LiNbO3-type InFeO3 (space group R3c)
functional: r2SCAN
remark: not the ground state
unit cell dimension a: 5.304 angstrom
unit cell dimension c: 14.13 angstrom

RuNiAl2 (space group P4/mmm)
functional: PET-OMat-S (machine-learned potential)
ΔEf: -0.69 eV/atom